DFT results

## CaAsP (No. 6)
HISS results
remark: doubtful: the cells may differ in a second way, such as a distortion that only some of them made, so their differences needn't come from the stated change
enthalpy of mixing ΔH$_{mix}$ from the P21/m end members CaAs$_2$ and CaP$_2$: 25.12 meV per atom